{"formula": "m-hafnium oxide", "case": "S substituting for O (S_O), 3-fold Hf-coordinated O site, mean distance 2.08 Å, total magnetic moment 0 μB for q = +6 and 1 μB for q = +5, metastable configuration for q = +6", "xc": "DD-r²SCAN", "remark": "it has rearranged away from the named sites; the same atoms are lower as another defect; one charge is never the lowest (negative U); an unsure charge correction", "(+6/+5) CTL above the VBM [eV]": 1.41, "(+6/+5) CTL below the CBM [eV]": 5.17}
{"formula": "2H-molybdenum disulfide", "case": "Ta interstitial defect (Taᵢ)", "xc": "HSE06", "remark": "a lower state may be missing; spin-orbit coupling matters here, and is left out; less sure for a partly filled d or f shell; this method missed its lab check", "(+2/+1) CTL above the VBM [eV]": 1.04, "(+2/+1) CTL below the CBM [eV]": 0.40, "(+1/−1) CTL above the VBM [eV]": 1.17, "(+1/−1) CTL below the CBM [eV]": 0.28}
{"formula": "single Au atom adsorbed on free-standing puckered SnS monolayer", "xc": "HSE06", "remark": "such values missed their lab check", "(+1/0) CTL above the VBM [eV]": 1.15, "(+1/0) CTL below the CBM [eV]": 1.08, "position of the +1/0 defect transition level relative to E_vac [eV]": -4.06, "(0/−1) CTL above the VBM [eV]": 1.31, "(0/−1) CTL below the CBM [eV]": 0.92, "position of the 0/-1 defect transition level relative to E_vac [eV]": -3.90}
{"formula": "zinc-blende aluminum phosphide", "case": "F interstitial defect (Fᵢ)", "xc": "r²SCAN with HSE06 band edges", "remark": "a lower state may be missing", "(+1/−1) CTL above the VBM [eV]": 0.67, "(+1/−1) CTL below the CBM [eV]": 1.61}